Computed values

Q: What does ωB97M-V//ωB97X-D3(BJ) give for the gas-phase dissociation InH3(AsH3)⁺ (in loosely held pieces) → InH3⁺ (as loosely held pieces) + AsH3 (remark: not checked against measurements)?
A: The energy of dissociation at 0 K is 2.46 eV.

Q: What does ωB97M-V//ωB97X-D3(BJ) give for the splitting of a free, rearranged BHI2⁺ ion into neutral BHI and a singly charged iodine cation (remark: not checked against measurements)?
A: The energy of dissociation at 0 K is 4.40 eV.

Task: estimate the ωB97M-V//ωB97X-D3(BJ) result for the gas-phase reaction MoH2Cl⁻ → MoHCl⁻ + H (remark: not checked against measurements).
Answer: energy of dissociation at 0 K 2.67 eV

Task: estimate the ωB97M-V//ωB97X-D3(BJ) result for the gas-phase dissociation YCl3(OH2)⁺ → YCl3⁺ + H2O (remark: not checked against measurements).
Answer: energy of dissociation at 0 K 1.76 eV